First-principles data

crystal  case  functional  remark  log₁₀ of the net reaction rate per surface site (s⁻¹) at 150 °C, side reactions ignored  log₁₀ of the net reaction rate per surface site (s⁻¹) at 250 °C, side reactions ignored  log₁₀ of the net reaction rate per surface site (s⁻¹) at 350 °C, side reactions ignored  log₁₀ of the net reaction rate per surface site (s⁻¹) at 450 °C, side reactions ignored
methylated amorphous SiO2 as a model for SiOCH, with 2.8 Si–CH3 nm⁻² and 1.4 OH nm⁻²  reaction O-H* + SiMe2(NMe2)2 → O-SiMe2(NMe2)* + HNMe2 (SiMe2(NMe2)2 = bis(dimethylamino)dimethylsilane), 1.45 nm² periodic slab, gas held at 10 Pa  transition-state theory on optB88-vdW//r2SCAN+rVV10  r2SCAN+rVV10 missed its lab check on sticking probabilities; one patch of a glass that a learned potential made; the slab may have a lower form  2.0  1.0  0.3  -0.1